Computed values

r2SCAN+U shifted to the HSE06 gap gives CoSiF6 [R-3, No. 148] a n∞ of 1.44, an electronic contribution to the dielectric constant of 2.06, a refractive index n (λ = 589 nm) of 1.44, a Δn (long-wavelength limit) of 0.004, a Δn at 589 nm of 0.004 and an Abbe number Vd of 110.